Calculated properties

When tetragonal Fe8Nb3Zr (P-4m2) (element: Fe, hole: whole) is calculated with r²SCAN, with a whole hole (remark: may be 1 to 2 eV off in a magnet with no gap), the energy of the first inflection in the iron K-edge XANES in the full core-hole (FCH) approximation is 7117.4 eV, the full-core-hole first-peak position in Fe 1s XAS is 7129.7 eV and the position of the most intense feature in the iron K-edge spectrum calculated with a full 1s hole is 7129.7 eV.